LuPo (lutetium polonide) [#225] by r2SCAN+SOC => density of states within about 0.2 eV of the Fermi level 0.652 states/eV per atom, mean Fermi velocity 6.930 10⁵ m/s
YAu2Al2 [I4/mmm], (100) surface, 10.2 Å film by TM (remark: doubtful) => density of states within about 0.2 eV of the Fermi level 0.612 states/eV per atom
Cs4CaF5 [#87], (0 0 1) facet, 4.5-Å-thick slab by LDA (remark: doubtful) => density of states within about 0.2 eV of the Fermi level 0.171 states/eV per atom
Hf3Cu [P4/mmm] by r2SCAN => density of states within about 0.2 eV of the Fermi level 0.773 states/eV per atom, mean Fermi velocity 2.686 10⁵ m/s
Mg2LaSnGe [#107], (1 0 0) facet, 13.2-Å-thick slab by r2SCAN => density of states within about 0.2 eV of the Fermi level 0.556 states/eV per atom
B19 WIr, (1 1 0) facet, 3.5-Å-thick slab by r2SCAN => density of states within about 0.2 eV of the Fermi level 0.758 states/eV per atom
LaRuZn [#189], (10-10) facet, 6.0-Å-thick slab by r2SCAN+rVV10+SOC => density of states within about 0.2 eV of the Fermi level 0.499 states/eV per atom
La2Fe3 [#164] by HSE06 => density of states within about 0.2 eV of the Fermi level 0.832 states/eV per atom, spin polarisation near the Fermi level -38.69 %, largest spin moment on one atom 2.720 μB
Fe5Pt2Pd2Ni [P4mm], (110) surface, 3.7 Å film by r2SCAN => density of states within about 0.2 eV of the Fermi level 0.769 states/eV per atom, spin polarisation near the Fermi level -63.78 %, largest spin moment on one atom 3.417 μB
YCuSb2 [#129], (1 0 0) facet, 4.3-Å-thick slab by rev-vdW-DF2 => density of states within about 0.2 eV of the Fermi level 0.256 states/eV per atom
AlB2 (aluminum diboride) [#191], (11-20) facet, 7.5-Å-thick slab by vdW-DF3-opt2 => density of states within about 0.2 eV of the Fermi level 0.190 states/eV per atom
LaScGa2 [#225] by r2SCAN+SOC => density of states within about 0.2 eV of the Fermi level 0.466 states/eV per atom, mean Fermi velocity 5.097 10⁵ m/s
NbCrN [P4/nmm], (110) surface, 10.6 Å film by LDA => density of states within about 0.2 eV of the Fermi level 0.488 states/eV per atom
PtZn3 [#139], (1 0 0) facet, 3.7-Å-thick slab by r2SCAN (remark: doubtful) => density of states within about 0.2 eV of the Fermi level 0.326 states/eV per atom
Zr5Fe4Co [#123], (1 1 0) facet, 8.9-Å-thick slab by PBEsol => density of states within about 0.2 eV of the Fermi level 0.944 states/eV per atom, spin polarisation near the Fermi level -31.02 %, largest spin moment on one atom 1.048 μB
Zr3Pt2AuAl3 [#189], (10-10) facet, 5.9-Å-thick slab by r2SCAN+SOC => density of states within about 0.2 eV of the Fermi level 0.637 states/eV per atom